compound; system; functional; remark; result
SH,H-co-terminated Ge(100)-(2×1), one SH and one H per dimer, with same-side placement of every SH in the row; etch step (*Ge)2(*GeH)Ge(SH) + H2O(g) → (*Ge)2Ge(OH)(SH) + *GeH2 (H2O breaking the Ge-Ge dimer bond), one Ge atom whose starting neighbours are S at 2.26, Ge at 2.45, Ge at 2.46 and Ge at 2.50 Å, A = 1.28 nm²; rev-vdW-DF2//r2SCAN+rVV10; not checked against measurements; "adsorption energy before reaction (negative if bound) -0.37 eV; energy of the product relative to the separated reactants 0.09 eV"
SiO₂(101) surface in the α-cristobalite phase with a silanol number of 4.9 OH/nm² (single silanols); "etch step (*O)TiF3 + H2O(g) → *OH + TiF3(OH)(g) (H2O breaking the last Ti-O back bond; once the site has reacted with 2 HF; Ti in place of the reacting Si atom; the site also has a dative bond to *OH), 1.63 nm² surface cell"; r2SCAN+rVV10; not checked against measurements; "reactant adsorption energy (negative if bound) -0.62 eV; E(separated products) − E(separated reactants) 0.83 eV; energy of the separated products relative to the separated reactants for the best site found 0.76 eV; reaction energy before product desorption (relative to isolated reactants) -0.35 eV; desorption energy E_des of the volatile product 1.18 eV"